Calculations on RbLiGe2Cl6 in P4/mmm (at 3 GPa) with BLYP yield a calculated smallest direct gap of 0.532 eV.
Calculations on Ho1 Os2 Sn2 in I4/mmm (pressure: 1 GPa) with DFT (PBEsol) yield a calculated band gap of 0.00 eV.
With HSE06 hybrid DFT, we obtain for YAlO3 (yttrium orthoaluminate) in R-3c a calculated band gap of 6.82 eV.
Calculations on Co2Cu3 in R-3m (+1% biaxial strain in the (0001) plane) with MEAM (force field) yield an energy relative to the unstrained cell of 2.026 meV/atom and a mean in-plane stress, positive in tension of 2.727 GPa.